Computed values

## As2S2Se (R3m), +1% biaxial strain in the (0001) plane
r2SCAN+D3(BJ) results
volume: 21.3 Å^3/atom